compound & symmetry & case & functional & remark & result \\
\hline
Ca4Mn2O7 & Cmce & (100) surface, ending in 2 O over 2 Ca, from the bulk band edges & DFT-HSE06 & - & electron affinity 0.35 eV \\
Pt$_{4}$Zn$_{3}$Al(101) slab & I4/mmm, tetragonal & top layer Pt, then Al & DFT-r2SCAN & - & vacuum work function 4.98 eV \\
SrFe$_{3}$(P$_{2}$O$_{7}$)$_{2}$(010) slab & P2$_{1}$/c, monoclinic & top layer O (out of FeO$_{2}$), then O, P, O, FeO (out of FeO$_{2}$) and O, from the bulk band edges & DFT-HSE06 & - & electron affinity 3.50 eV \\
P2O5 & Fdd2 & S on O's site, site 16b at 0.08 0.31 0.02, in the growth that favours it most & r²SCAN with HSE06 band edges & further charges may be stable & midgap formation energy 0.53 eV \\
BaCu$_{2}$Te$_{2}$(210) slab & Pnma, orthorhombic & top layer Cu, then Cu and Ba, from the bulk band edges & r²SCAN+rVV10 & - & electron affinity 3.21 eV \\
Ba(NH3)(BH4)2 & Pnma & (101) surface, ending in 2 H over half a plane of H and H, from the bulk band edges & DFT-HSE06 & - & electron affinity 0.52 eV \\
ScIn(BO$_{3}$)$_{2}$ & R-3, rhombohedral & Tb-for-In substitution, in the growth that favours it most & r²SCAN with HSE06 band edges & further charges may be stable & ΔE$_{f}$(q = 0) with the Fermi energy at the VBM 0.29 eV \\
InAl7N8 & Cm & N on In's site & DD-RSH-CAM & - & PL FWHM (300 K, hole capture, initial charge 0) 0.71 eV \\
BaGaSnH & P3m1, trigonal & Ga vacancy, in equilibrium with the phases into which the crystal would decompose & r²SCAN with HSE06 band edges & further charges may be stable & ΔE$_{f}$(q = 0) with the Fermi energy at the VBM 2.49 eV; ΔE$_{f}$(q = -1) with the Fermi energy at the VBM 2.60 eV; ΔE$_{f}$(q = -2) with the Fermi energy at the VBM 2.83 eV; ΔE$_{f}$(q = -3) with the Fermi energy at the VBM 3.46 eV \\
rock-salt barium sulfide & Fm-3m, cubic & Eu-for-Ba substitution & r²SCAN+rVV10 with HSE06 band edges & further charges may be stable & emission bandwidth at 300 K for electron capture by a center of charge +1 0.37 eV \\
Ba$_{2}$CrO$_{4}$(100) slab & Pnma, orthorhombic & top layer Ba, then 3 O, Cr and BaO & r²SCAN+U & - & surface relaxation Δz of the outer Ba atoms (relative to the slab center, outward positive) -0.09 Å \\
Nd$_{2}$Ta$_{2}$O$_{7}$Cl$_{2}$(100) slab & C2/m, monoclinic & top layer Cl (out of OCl), then Nd, O (out of OCl) and O & DFT-r2SCAN & - & surface relaxation Δz of the outer Cl atoms (relative to the slab center, outward positive) -0.14 Å \\